Calculated properties

| compound | space group | case | functional | calculated smallest direct gap [eV] |
|---|---|---|---|---|
| LuSi2NbO8 | I-4m2 | - | HSE | 4.343 |
| CdZnSn2O6 | R3 | +1.5% uniaxial strain along [0001] | GGA-PBEsol | 1.336 |